Calculated properties

According to rVV10, monoclinic AlBN₂ in Pm has a volume per atom of 9.8 Å^3/atom.

According to GGA-PBEsol, hexagonal Gd₂Ni₂GeSi in P6̄m2 (remark: without LO-TO splitting) has a maximum zone-center phonon frequency (no LO-TO splitting) of 323 cm⁻¹.

According to r²SCAN, monoclinic Ba₂BiSbO₆ (ε = +3% along [100], all other strain components zero) has a static dielectric constant of 40.4.

According to r²SCAN, orthorhombic RuMoCN in Amm2 (remark: doubtful: the average over energy may be far from the value at the Fermi level itself, and can even change the other way) has an electronic DOS in a window of about ±0.2 eV centered on the Fermi energy of 0.442 states/eV per atom.

According to optPBE-vdW, orthorhombic RbCu₂VS₄ in Ama2 has a formation energy of -0.97 eV atom⁻¹.

According to PET-OMat-S (machine-learned potential), KCoSe2 in R3m has a volume per atom of 21.8 Å^3/atom.

At the HSE level, tetragonal La₂CuSiAl₆ in P4mm shows a formation energy of -0.48 eV atom⁻¹.

At the r²SCAN level, tetragonal Ti₃MoCu₂ in P4/mmm shows a volume per atom of 14.8 Å^3/atom.

According to GGA-PBEsol, hexagonal Gd₂Cu₂GeSn in P6̄m2 has a volume per atom of 20.3 Å^3/atom.

According to LDA, In2Ga4NP4As in P1 has a ΔE_mix vs. R3 In₆NP₄As and R3 Ga₆NP₄As of -4.565 meV per atom.

According to GGA-PBEsol, orthorhombic Ag₃VS₂Te₂ in Cmm2 has a B_0 of 28 GPa.

According to GGA-PBEsol, tetragonal LiAgIn₂Te₄ in I4̄ (remark: doubtful) has a ⟨ε_∞⟩ of 9.335 and a mean long-wavelength refractive index of 3.055.

According to r²SCAN, trigonal Y₃GeTe₂ in P3̄m1 has a formation energy of -1.49 eV atom⁻¹.

At the MACE-MPA-0 (machine-learned potential) level, orthorhombic Y₂RuNiZn in Imm2 shows a B_0 of 85 GPa.

At the GGA-PBEsol level, triclinic ZnScInSSe₃ in P1 shows a computed band gap of 1.84 eV.

According to r²SCAN, orthorhombic Al₄TiGeO₁₀ in Amm2 (lattice fixed to that of Al₄HfTiO₁₀) has a lowest zone-center optical phonon frequency (negative if imaginary) of 90.29 cm⁻¹.

According to r²SCAN, orthorhombic HfTaGe in Ima2 has a formation energy of -0.52 eV atom⁻¹.

According to vdW-DF2, cubic Co₂AlSi in Fm3̄m ((110) in-plane biaxial strain of -0.8%) has a magnetic moment per atom of 0.29 Bohr magnetons per atom.

At the PBEsol+D3(BJ)+SOC level, tetragonal ordered Ga₀.₆Al₀.₄As in I4̄m2 shows a volume per atom of 22.1 Å^3/atom.

According to BEEF-vdW, monoclinic BaCa₃CdTe₅ in Cm has a conduction-band effective mass of 0.79 m_0.

At the HSE level, trigonal MgHg₂Te₃ in P3m1 shows a computed band gap of 0.59 eV.

According to SevenNet-l3i5 (machine-learned potential), tetragonal Y₃Sc₂Ga₂N₇ in I4/mmm has a lowest zone-center optical phonon frequency (negative if imaginary) of -232.1 cm⁻¹.

According to HSE, tetragonal Cu₃Sc₃SiSe₈ in P4̄ (remark: without LO-TO splitting) has a maximum zone-center phonon frequency (no LO-TO splitting) of 423 cm⁻¹.

According to r²SCAN, cubic CoNi₇ in Fm3̄m has a lowest zone-center optical phonon frequency (negative if imaginary) of 148.3 cm⁻¹.